First-principles data

Ta₂NbSiC₄ (space group P3m1) by PET-MAD-S 1.6 (machine-learned potential) → lowest zone-center optical phonon frequency (negative if imaginary) 79.99 cm⁻¹
Ni₂Cu(001) (space group I4₁/amd), thickness t = 10.5 Å by r2SCAN+rVV10 → calculated electronic band gap 0.00 eV
SnS2 (space group C2/m), Te substituting for S, 1 in 24 by r2SCAN+rVV10 (remark: doubtful: it includes the strain energy of another functional's geometry) → substitutional energy 0.64 eV
Zr₄PdAu (space group P4/mmm) by DFT (PBEsol) → atomic volume 20.0 Å^3/atom
CuO₂Br(112̄0) (space group R3̄m), thickness t = 9.4 Å by DFT (PBEsol) → vacuum work function 5.76 eV
inverse Heusler Fe₂CoGe, Mo at the Ge position, 25% Mo doping by r2SCAN+rVV10 → mean density of states in a window of roughly ±0.4 eV centred on EF 0.495 states/eV per atom, spin polarisation in the vicinity of the Fermi level 5.32 %, M_tot per cell 22.09 Bohr magnetons, max. atomic spin moment ms 2.962 Bohr magnetons
L12 PuPd3 (space group Pm-3m) by MS0 → mean density of states in a window of roughly ±0.2 eV centred on EF 6.405 states/eV per atom, average vF 0.760 10⁵ m/s
PdN₂O₆, neutral vacant O site (site 1 of 3) in a sheet, 36-atom host supercell by HISS → calculated largest eigenvalue gap in the neighborhood of the Fermi level 4.844 eV, calculated HOMO-LUMO energy gap ΔEHL 4.844 eV
SnPtSe4 (space group P-3m1), Ga substituting for Sn, 1 in 4 by optB88-vdW → mean density of states in a window of roughly ±0.4 eV centred on EF 0.246 states/eV per atom
Ti₈Cd₃Cu (space group C2/m) by PET-MAD-S 1.6 (machine-learned potential) → B0 101 GPa
Sr₈AuAs₅ (space group I4̄) by RS-DDH → calculated largest eigenvalue gap in the neighborhood of the Fermi level 1.488 eV, calculated HOMO-LUMO energy gap ΔEHL 1.488 eV
Tl₄InBr₅ (space group I4/m) by HSE06 hybrid DFT → calculated electronic band gap 2.60 eV
CsYLuBr₇ (space group Amm2) by r2SCAN meta-GGA → B0 30 GPa
SnGeS₂Se₂ (space group P2₁/m), free-standing 2D crystal, thickness 1 layer by EV93 (remark: doubtful) → E_vac − E_VBM 5.91 eV
SrIn₆Ga₂ (space group P4/mmm) by r2SCAN meta-GGA → lattice parameter a 4.556 Å, c 11.08 Å
BaTeO₄ (space group P2₁/c), P at the O position (site 2 of 4), sublattice concentration 1/32 by MS1 → M_tot per cell 1.002 Bohr magnetons, max. atomic spin moment ms 0.373 Bohr magnetons